Calculated properties

substitutional N at the O site in a-InGaZnO with In:Ga:Zn = 1:1:2, O site originally coordinated by Ga (1.83 Å) and three Zn (1.95, 1.97, 2.05 Å), E_F at the CBM, referenced to ½N2 and ½O2 / DD-PBE0 (remark: a learned potential made the glass; not checked against measurements, and a related check on crystals missed; a single hole may be bound too weakly; one site in one model) / formation energy at charge 0 5.04 eV
Ru(10-15) with adsorbed cyclo-C(CH2CH3)CH(O)CHCHCHCH / r2SCAN+rVV10//rev-vdW-DF2 (remark: the same calculation in rev-vdW-DF2 missed its lab check) / E_form (ref. CH4(g), H2O(g), H2(g)) 6.11 eV
IrOCp adsorbed on Ir(211) / rev-vdW-DF2 (remark: this method missed its lab check; some starts fell apart, so it may be short-lived) / formation energy relative to Ir(s), CH4(g), H2O(g) and H2(g) 4.38 eV
adsorbed CH3C(CH3)N on Si-terminated Mo3Si(110) / r2SCAN+rVV10//rev-vdW-DF2 (remark: the same calculation in rev-vdW-DF2 missed its lab check) / E_form (ref. CH4(g), NH3(g), H2(g)) 2.22 eV